Task: estimate the ωB97M-V//r²SCAN+rVV10 result for the reaction AlI3* → Al vacancy + AlI3(g) at a top Al atom (originally bonded to 5 F) on amorphous AlF3 model (surface area of 1.39 nm² per cell) (remark: not checked against measurements; a state may be metastable; one site of one small amorphous model).
Answer: desorption energy of the etch product 2.56 eV